According to LDA, monoclinic (P21/c) Hf0.5Zr0.5O2 with Ga on 6.25% of the cation sites and Ta on 6.25% of the cation sites (stress-free, one quasi-random Hf14Zr14Ga2Ta2O64 cell) has a mean static k value at fixed strain of 19.2, a smallest principal value of εr^S (static) of 15.8, a median principal value of the static relative permittivity tensor, constant strain of 20.0 and a largest principal static dielectric constant at fixed strain of 21.7.
At the HSE06 level, Hf₀.₅Zr₀.₅O₂:Gd (6.25 cat%) in the monoclinic P21/c phase with compensating V_O on 1.56% of sites (fully relaxed Hf₁₅Zr₁₅Gd₂O₆₃ supercell, one special quasi-random structure) shows a mean static k value at fixed strain of 18.0, a smallest principal value of εr^S (static) of 15.6, a median principal value of the static relative permittivity tensor, constant strain of 18.4 and a largest principal static dielectric constant at fixed strain of 20.0.
According to LDA, HfO₂:Tm (12.5 cat%) in the monoclinic P21/c phase with compensating V_O on 3.12% of sites (fully relaxed Hf₂₈Tm₄O₆₂ supercell, one special quasi-random structure) has a mean static k value at fixed strain of 17.0, a smallest principal value of εr^S (static) of 14.7, a median principal value of the static relative permittivity tensor, constant strain of 17.4 and a largest principal static dielectric constant at fixed strain of 19.0.
At the LDA level, Lu/Nb co-doped tetragonal ZrO₂ (P42/nmc) with 12.5% Lu and 12.5% Nb on the cation sites (fully relaxed Zr₂₄Lu₄Nb₄O₆₄ supercell, one special quasi-random structure) (remark: the same calculation in r2SCAN+rVV10 missed its lab check) shows a mean static k value at fixed strain of 36.1, a smallest principal value of εr^S (static) of 24.6, a median principal value of the static relative permittivity tensor, constant strain of 37.4 and a largest principal static dielectric constant at fixed strain of 46.3.
According to GGA-PBEsol, RP-phase Sr₃Ti₂O₇ with 4 Ca_Sr per 2 f.u. (lowest arrangement found, stress-free, space group Cmc21, the ideal Ruddlesden-Popper cell's axes a ≤ b, single domain at 0 K and fixed strain) (remark: the same calculation in r2SCAN+rVV10 missed its lab check; the cell is polar, so this may be a frozen ferroelectric's response) has a mean static relative permittivity of 64.2, a static dielectric tensor component εaa of 81.8, a static relative permittivity along the b axis of 81.8 and a static permittivity εc of 29.0.
At the GGA-PBEsol level, a (110) superlattice of perovskite SrTiO3 and BaZrO3 (3 and 1 cation planes in turn, stress-free, space group Pmc21, pseudocubic axes a ≤ b, single domain at 0 K and fixed strain) (remark: the same calculation in r2SCAN+rVV10 missed its lab check; the cell is polar, so this may be a frozen ferroelectric's response; its symmetry isn't settled; omits the quantum motion that keeps real SrTiO3 non-polar) shows a mean static relative permittivity of 138, an out-of-plane static dielectric constant of 101, a static dielectric tensor component εaa of 190, a static relative permittivity along the b axis of 190 and a static permittivity εc of 34.8.
According to HSE06, P21/c HfO₂ with 12.5% of the cations replaced by Sc and 12.5% by Nb (fully relaxed Hf₂₄Sc₄Nb₄O₆₄ supercell, one special quasi-random structure) has a mean static k value at fixed strain of 18.7, a smallest principal value of εr^S (static) of 15.4, a median principal value of the static relative permittivity tensor, constant strain of 19.4 and a largest principal static dielectric constant at fixed strain of 21.4.
At the r2SCAN+rVV10 with PBEsol's Born charges and ε∞ level, SrTiO₃ with the perovskite structure ((110) film clamped to the lattice of SrNbO3, space group Cc, pseudocubic axes a ≤ b, single domain at 0 K and fixed strain) (remark: this method missed its lab check; the cell is polar, so this may be a frozen ferroelectric's response; omits the quantum motion that keeps real SrTiO3 non-polar) shows a mean static relative permittivity of 79.1, a static εr perpendicular to the film surface of 75.6, a static dielectric tensor component εaa of 89.8, a static relative permittivity along the b axis of 89.8 and a static permittivity εc of 57.6.
According to GGA-PBEsol, tetragonal (P42/nmc) ZrO₂ with uncompensated O vacancies on 1.56% of the O sites (epitaxially matched to polar-phase (111) at -2% in-plane biaxial strain, oriented to minimize its own energy, Zr₃₂O₆₃ cell) (remark: the same calculation in r2SCAN+rVV10 missed its lab check) has a mean static k value at fixed strain of 51.9, a static permittivity normal to the film at fixed strain, with its fourfold axis at about 55° to the film's normal of 73.3, a smallest principal value of εr^S (static) of 19.6, a median principal value of the static relative permittivity tensor, constant strain of 42.9 and a largest principal static dielectric constant at fixed strain of 93.3.
According to r2SCAN+rVV10 with PBEsol's Born charges and ε∞, anatase-type TiO₂ (monodomain I41/amd phase under +1% (001) epitaxial strain, ideal anatase axes chosen so that a ≤ b, 0 K, lattice vectors fixed) (remark: this method missed its lab check) has a mean static relative permittivity of 59.2, a static εr perpendicular to the film surface of 27.3, a static dielectric tensor component εaa of 75.1, a static relative permittivity along the b axis of 75.1 and a static permittivity εc of 27.3.
According to GGA-PBEsol, polar orthorhombic (Pca21) ZrO2 with S on 3.12% of the anion sites (fully relaxed Zr₃₂O₆₂S₂ supercell) has a mean static k value at fixed strain of 27.2, a long-axis (a) static dielectric constant, strain-clamped of 24.0, a static relative permittivity εr along the b axis at constant strain of 29.4 and a polar-axis (c) static dielectric constant, strain-clamped of 28.1.
At the r²SCAN level, tetragonal (P42/nmc) ZrO2 with Zn on 3.12% of the cation sites and compensating vacancies on 1.56% of the O sites (clamped to the polar phase's (111) plane at -2% biaxial strain, in its own lowest orientation, one quasi-random Zr31ZnO63 cell) (remark: the same calculation in r2SCAN+rVV10 missed its lab check) shows a mean static k value at fixed strain of 45.7, a static permittivity normal to the film at fixed strain, with its fourfold axis at about 55° to the film's normal of 59.1, a smallest principal value of εr^S (static) of 18.8, a median principal value of the static relative permittivity tensor, constant strain of 42.6 and a largest principal static dielectric constant at fixed strain of 75.8.